First-principles data

formula	symmetry	theory	V/N [Å^3/atom]
GeTaN3	Pmn21, No. 31	DFT (r2SCAN)	12
Y3InN4	P63/mmc, No. 194	DFT (r2SCAN)	14
Cu6In	P3m1	DFT (r2SCAN)	13
Cr3As7	Im-3m, No. 229	DFT (r2SCAN)	16